Computed values

Q: What does r2SCAN+rVV10//rev-vdW-DF2 give for cyclo[C(CH₂)CCHCHCH] on ZrAl₃(110) (D0₂₃ phase), Al-terminated (remark: the same calculation in rev-vdW-DF2 missed its lab check)?
A: The formation energy referenced to gas-phase CH₄ and H₂ is 7.44 eV.

Task: estimate the r2SCAN meta-GGA result for the Be–Se complex (Be_In–Se_P) in cubic indium phosphide in F-43m (charge 0, C3v symmetry, atom: the defect's Be, with 3 P and 1 Se as neighbours).
Answer: largest wavenumber from the one-atom partial Hessian (rest of the lattice frozen) 451 cm⁻¹, second-highest vibrational wavenumber from the single-atom partial Hessian (all other atoms frozen) 451 cm⁻¹ and Einstein wavenumber along the softest principal axis (all other atoms fixed) 296 cm⁻¹

Q: What does r2SCAN+rVV10 give for the band of the rock of CH3 bonded to O (2 modes per cell) at the reacting site after the step O-HfCl3* + MeOH → O-HfCl2(OMe)* + HCl (earlier: HfCl4 binds at O-H and loses Cl as HCl) on α-cristobalite SiO2(101) with 4.9 single silanols per nm² (1.6 nm² cell) (remark: not checked against measurements; the product may have lower forms)?
A: The out-of-plane IR intensity per cell is 1.8 km/mol.

Q: What does r2SCAN meta-GGA give for O diffusing interstitially in divanadium nitride in P-31m (remark: not checked against measurements)?
A: The migration energy E_m within the (001) plane excluding ZPE is 1.56 eV and the zero-point-corrected activation energy for migration in the (001) plane is 1.53 eV.